First-principles data

orthorhombic MgP2 (Cmce) | r2SCAN | occupation n_3p per P atom: 3.9 | mean energy of the filled phosphorus 3p states measured from the valence band edge: -3.47 eV
triclinic C12H14N2O10U (P-1) | r²SCAN+rVV10 | occupation n_5f per U atom: 2.6 | mean energy of the filled uranium 5f states measured from the valence band edge: -1.80 eV | occupation n_2p per C atom: 2.6 | mean energy of the filled carbon 2p states measured from the valence band edge: -4.52 eV | occupation n_2p per O atom: 4.7 | mean energy of the filled oxygen 2p states measured from the valence band edge: -3.02 eV